Simulation summary

PBEsol on HSE06 geometries gives Ti on Si's site next to interstitial H in 4H-SiC in P63mc (4H polytype, charge 0, spin 1/2, on the quasi-cubic site of Si, about Cs symmetry, nucleus: Si with 4 C at 1.84 to 1.93 Å, 2.83 Å from the atom with the most spin) (remark: this charge is never the stable one; the isotropic part lacks core polarization) a ²⁹Si Fermi contact term of -49.4 MHz and a ²⁹Si anisotropic HFCC A_aniso (A∥ = A_iso + 2A_aniso) of -1.02 MHz.